formula & system & theory & remark & result \\
\hline
Mo(100) + 2.5 S/nm² (adsorbed on the bare surface) & reaction H2S(g) → S(surface) + H2(g), 0.79 nm² cell & r2SCAN+rVV10 & this method missed its lab check; r2SCAN+rVV10's magnetism here may be an artefact & mean ΔE_rxn from zero up to this coverage -3.75 eV \\
amorphous HfO2 surface with a starting OH density of 6.7 nm⁻², of which 1.7 nm⁻² has been replaced by chlorine & reaction OH(surface) + HCl(g) → Cl(surface) + H2O(g), 1.20 nm² cell & rev-vdW-DF2//r2SCAN+rVV10 & not checked against measurements; a rebuilt layer, which a real surface needn't reach; one patch of a glass that a learned potential made & mean ΔE_rxn from zero up to this coverage -0.49 eV; avg. reaction energy, initial coverage 0.8 nm⁻², final coverage as stated -0.34 eV \\
initially bare Ir(111), after adsorbing 1.3 I per nm² & reaction HI(g) → I(surface) + 1/2 H2(g), 0.76 nm² cell & r2SCAN+rVV10 & this method missed its lab check & mean ΔE_rxn from zero up to this coverage -2.24 eV \\
diamond(100)(2×1) + 2.0 F/nm², adsorbed on the bare symmetric-dimer surface & reaction 1/2 F2(g) → F(surface), 1.01 nm² cell & HSE06//r2SCAN+rVV10 & r2SCAN+rVV10 missed its lab check on metals; r2SCAN+rVV10's magnetism here may be an artefact & mean ΔE_rxn from zero up to this coverage -3.93 eV \\
initially bare (10-10) surface of wurtzite ZnO, with 4.5 nm⁻² O each replaced by 2 Cl & reaction O(surface) + Cl2(g) → 2 Cl(surface) + 1/2 O2(g), 1.34 nm² cell & RPBE//r2SCAN+rVV10 & not checked against measurements; a rebuilt layer, which a real surface needn't reach & mean ΔE_rxn from zero up to this coverage -1.20 eV \\
initially clean RuAl(110) after adsorption of 16.0 O atoms per nm² & reaction 1/2 O2(g) → O(surface), 1.00 nm² cell & RPBE//r2SCAN+rVV10 & r2SCAN+rVV10 missed its lab check; a rebuilt layer, which a real surface needn't reach; r2SCAN+rVV10's magnetism here may be an artefact & mean ΔE_rxn from zero up to this coverage -3.28 eV; avg. reaction energy, initial coverage 12.0 nm⁻², final coverage as stated -4.11 eV \\
initially clean AlN(10-10) after adsorption of 6.5 F atoms per nm² & reaction F(g) → F(surface), 0.93 nm² cell & rev-vdW-DF2//r2SCAN+rVV10 & not checked against measurements; a rebuilt layer, which a real surface needn't reach & mean ΔE_rxn from zero up to this coverage -5.37 eV \\
initially bare Al(111), after adsorbing 21.8 F per nm² & reaction F(g) → F(surface), 0.83 nm² cell & RPBE//r2SCAN+rVV10 & r2SCAN+rVV10 missed its lab check; a rebuilt layer, which a real surface needn't reach & mean ΔE_rxn from zero up to this coverage -5.16 eV \\
Cu(100) + 7.9 O/nm² (adsorbed on the bare surface) & reaction H2O(g) → O(surface) + H2(g), 1.01 nm² cell & rev-vdW-DF2//r2SCAN+rVV10 & r2SCAN+rVV10 missed its lab check & mean ΔE_rxn from zero up to this coverage 0.61 eV \\
hydroxyl-terminated alpha-Al2O3 (0001) (15.3 bridging OH per nm²) at a HCl coverage of 1.5 per nm² & reaction HCl(g) → HCl(surface, split or whole), 1.37 nm² cell & rev-vdW-DF2//r2SCAN+rVV10 & not checked against measurements & mean ΔE_rxn from zero up to this coverage -0.88 eV; avg. reaction energy, initial coverage 0.7 nm⁻², final coverage as stated -0.79 eV \\
initially bare Si(100), with buckled dimers (p(2×2)), after adsorbing 10.2 Br per nm² & reaction 1/2 Br2(g) → Br(surface), 1.18 nm² cell & HSE06//r2SCAN+rVV10 & r2SCAN+rVV10 missed its lab check on metals; a rebuilt layer, which a real surface needn't reach & mean ΔE_rxn from zero up to this coverage -1.68 eV; avg. reaction energy, initial coverage 8.5 nm⁻², final coverage as stated -1.21 eV \\
OH-terminated β-Ga2O3(010) (5.8 terminal and 5.8 bridging groups per nm²) after exchange of 11.6 OH groups per nm² for chlorine & reaction OH(surface) + 1/2 Cl2(g) → Cl(surface) + 1/2 O2(g) + 1/2 H2(g), 1.37 nm² cell & r2SCAN+rVV10 & not checked against measurements; a rebuilt layer, which a real surface needn't reach & mean ΔE_rxn from zero up to this coverage 1.52 eV \\
β-Si3N4(0001) with 6.0 NH2 and 6.0 NH per nm², after adsorbing 1.3 HCl per nm² & reaction HCl(g) → HCl(surface, split or whole), 1.50 nm² cell & r2SCAN+rVV10 & not checked against measurements & mean ΔE_rxn from zero up to this coverage -1.15 eV; avg. reaction energy, initial coverage 0.7 nm⁻², final coverage as stated -1.23 eV \\
α-quartz SiO2(0001) with 9.7 geminal silanols per nm², after replacing 9.7 OH per nm² by F & reaction OH(surface) + HF(g) → F(surface) + H2O(g), 1.44 nm² cell & rev-vdW-DF2//r2SCAN+rVV10 & not checked against measurements & mean ΔE_rxn from zero up to this coverage -0.17 eV; avg. reaction energy, initial coverage 6.3 nm⁻², final coverage as stated -0.19 eV \\
initially clean NiAl(110) after adsorption of 4.3 I atoms per nm² & reaction I(g) → I(surface), 0.92 nm² cell & RPBE//r2SCAN+rVV10 & r2SCAN+rVV10 missed its lab check & mean ΔE_rxn from zero up to this coverage -2.09 eV \\
monolayer MoS2 with 2.9 S per nm² replaced by F & reaction S(surface) + HF(g) + 1/2 H2(g) → F(surface) + H2S(g), 1.40 nm² cell & HSE06//r2SCAN+rVV10 & not checked against measurements & mean ΔE_rxn from zero up to this coverage 2.13 eV; avg. reaction energy, initial coverage 1.4 nm⁻², final coverage as stated 2.05 eV \\
hydroxylated anatase TiO2(001) (4.7 nm⁻² terminal OH) with 6.2 nm⁻² adsorbed HF & reaction HF(g) → HF(surface, split or whole), 1.28 nm² cell & rev-vdW-DF2//r2SCAN+rVV10 & not checked against measurements; a rebuilt layer, which a real surface needn't reach & mean ΔE_rxn from zero up to this coverage -1.11 eV; avg. reaction energy, initial coverage 4.7 nm⁻², final coverage as stated -1.06 eV \\
initially bare NiSi(010), in the setting Pnma, whose b is the shortest axis, after adsorbing 10.6 I per nm² & reaction I(g) → I(surface), 1.13 nm² cell & RPBE//r2SCAN+rVV10 & not checked against measurements; a rebuilt layer, which a real surface needn't reach; the starting surface has a lower form & mean ΔE_rxn from zero up to this coverage -1.48 eV \\
hydroxylated monoclinic ZrO2(-111) surface bearing 4.5 bridging OH/nm², after 0.8 OH/nm² were substituted by F & reaction OH(surface) + 1/2 F2(g) → F(surface) + 1/2 O2(g) + 1/2 H2(g), 1.33 nm² cell & r2SCAN+rVV10 & not checked against measurements & mean ΔE_rxn from zero up to this coverage -0.88 eV \\
initially bare CoSi2(111), ending in a Si-Co-Si trilayer, after adsorbing 3.6 F per nm² & reaction 1/2 F2(g) → F(surface), 1.10 nm² cell & r2SCAN+rVV10 & not checked against measurements & mean ΔE_rxn from zero up to this coverage -4.14 eV; avg. reaction energy, initial coverage 0.9 nm⁻², final coverage as stated -4.16 eV \\
Br/Ge(100), coverage 9.4 Br nm⁻², adsorbed on the clean p(2×2) buckled-dimer reconstruction & reaction Br(g) → Br(surface), 1.28 nm² cell & rev-vdW-DF2//r2SCAN+rVV10 & r2SCAN+rVV10 missed its lab check on metals; a rebuilt layer, which a real surface needn't reach & mean ΔE_rxn from zero up to this coverage -2.64 eV \\
initially clean InP(110) after adsorption of 4.1 F atoms per nm² & reaction 1/2 F2(g) → F(surface), 1.47 nm² cell & r2SCAN+rVV10 & this method missed its lab check on metals; a rebuilt layer, which a real surface needn't reach & mean ΔE_rxn from zero up to this coverage -3.50 eV; avg. reaction energy, initial coverage 2.7 nm⁻², final coverage as stated -3.60 eV \\
Au(100) + 17.8 Br/nm² (adsorbed on the bare surface) & reaction 1/2 Br2(g) → Br(surface), 1.34 nm² cell & rev-vdW-DF2//r2SCAN+rVV10 & r2SCAN+rVV10 missed its lab check; a rebuilt layer, which a real surface needn't reach & mean ΔE_rxn from zero up to this coverage -0.60 eV; avg. reaction energy, initial coverage 11.9 nm⁻², final coverage as stated -0.30 eV \\
initially clean TiN(100) after adsorption of 1.4 H atoms per nm² & reaction 1/2 H2(g) → H(surface), 0.71 nm² cell & rev-vdW-DF2//r2SCAN+rVV10 & not checked against measurements & mean ΔE_rxn from zero up to this coverage 0.26 eV \\
initially bare Ag(111), after adsorbing 1.2 I per nm² & reaction 1/2 I2(g) → I(surface), 0.86 nm² cell & r2SCAN+rVV10 & this method missed its lab check & mean ΔE_rxn from zero up to this coverage -1.84 eV \\
Cl-substituted hydroxylated MgO(111) (13.1 bridging OH/nm² before substitution, 1.1 OH/nm² replaced) & reaction OH(surface) + HCl(g) → Cl(surface) + H2O(g), 0.92 nm² cell & rev-vdW-DF2//r2SCAN+rVV10 & not checked against measurements & mean ΔE_rxn from zero up to this coverage -0.36 eV \\
GaN(0001), with OH on three in four of the top Ga atoms and H2O on the rest, after adsorbing 5.7 HCl per nm² & reaction HCl(g) → HCl(surface, split or whole), 1.05 nm² cell & rev-vdW-DF2//r2SCAN+rVV10 & not checked against measurements; a rebuilt layer, which a real surface needn't reach; the polar slab has an unscreened field; the starting surface has a lower form & mean ΔE_rxn from zero up to this coverage -1.26 eV; avg. reaction energy, initial coverage 3.8 nm⁻², final coverage as stated -1.73 eV \\
4H-SiC(0001) with 12.2 F atoms/nm² in place of OH in an initial monolayer of one OH per surface Si & reaction OH(surface) + 1/2 F2(g) → F(surface) + 1/2 O2(g) + 1/2 H2(g), 0.98 nm² cell & r2SCAN+rVV10 & this method missed its lab check on metals; a rebuilt layer, which a real surface needn't reach; on the hexagonally stacked one of this polytype's two terraces; the starting surface has a lower form & mean ΔE_rxn from zero up to this coverage -0.57 eV \\
initially bare Si0.5Ge0.5(100), with buckled dimers (p(2×2)), after adsorbing 8.2 Br per nm² & reaction Br(g) → Br(surface), 1.23 nm² cell & r2SCAN+rVV10 & this method missed its lab check on metals; a rebuilt layer, which a real surface needn't reach; one random arrangement of the alloy & mean ΔE_rxn from zero up to this coverage -3.07 eV \\
W(110) + 28.3 H/nm² (adsorbed on the bare surface) & reaction H(g) → H(surface), 0.85 nm² cell & RPBE//r2SCAN+rVV10 & r2SCAN+rVV10 missed its lab check & mean ΔE_rxn from zero up to this coverage -2.49 eV \\